orthorhombic TlSrPS4 in Pnma
functional: r²SCAN+rVV10
stiffness coefficient c44: 15.0 GPa
stiffness coefficient c55: 21.7 GPa
stiffness coefficient c66: 8.2 GPa

rhombohedral KCeMnWO6 in R3m
functional: HSE06
calculated min. direct gap: 2.96 eV

tetragonal Y2ScAuC in P4/mmm
functional: r²SCAN
ε″ (interband, 3 eV): 8.7
ε″ (interband, 5 eV): 7.8

monoclinic Cs3Sc2CrTe6 in C2/m
functional: r²SCAN+rVV10
centre of gravity of the occupied Te 5s states with respect to the top of the valence band: -10.67 eV
5p orbital population per Te atom (occupied states): 4.8
centre of gravity of the occupied Te 5p states with respect to the top of the valence band: -2.15 eV

Pt2AuGa in P4/mmm
functional: r²SCAN
remark: metallic, and in good metals electrons carry most of the heat
B/G ratio: 2.95
speed of sound (longitudinal): 4.14 km/s
S-wave velocity VS: 2.00 km/s
average sound velocity: 2.25 km/s
θD: 268 K
lower limit of lattice thermal conductivity: 0.73 W/mK

La2Pt6GaB in I4mm
functional: r²SCAN
remark: metallic, and in good metals electrons carry most of the heat
B/G ratio: 3.08
speed of sound (longitudinal): 3.94 km/s
S-wave velocity VS: 1.87 km/s
average sound velocity: 2.11 km/s
θD: 238 K
lower limit of lattice thermal conductivity: 0.62 W/mK

trigonal HfZrCTe in P-3m1
functional: r²SCAN
mean Bader charge on hafnium atoms: 1.73 e
mean Bader charge on zirconium atoms: 1.67 e
mean Bader charge on carbon atoms: -2.25 e
mean Bader charge on tellurium atoms: -1.16 e

tetragonal ordered Mg0.25Cd0.75Te in I-42m
functional: r²SCAN+SOC
depth of the split-off band below the valence-band maximum: 0.83 eV
VB spin splitting: 0.00 meV
spin-orbit-induced spin splitting in the conduction band: 0.00 meV

orthorhombic CaZnCo2F8 in Cmmm
functional: r²SCAN+U
magnitude of the Zn quadrupole coupling constant: 2.75 MHz
highest nuclear quadrupole resonance frequency of zinc: 0.770 MHz
zz component of the Co electric-field-gradient tensor in its principal axis system: -9.43 ×10²¹ V/m²
electric field gradient asymmetry η at the cobalt nucleus: 0.12
magnitude of the Co quadrupole coupling constant: 95.7 MHz
highest nuclear quadrupole resonance frequency of cobalt: 20.5 MHz

orthorhombic ErPS in Pnma
functional: r²SCAN
formation enthalpy: -1.80 eV atom⁻¹

K2CdVCl6 in Fm-3m
functional: r²SCAN+U+rVV10
CBM effective mass: 0.71 m_0

monoclinic TaVSi4 in P2
functional: r²SCAN
partial DOS of Ta 5d states at EF per eV and Ta atom: 0.67
partial DOS of V 3d states at EF per eV and V atom: 1.25
partial DOS of Si 3p states at EF per eV and Si atom: 0.10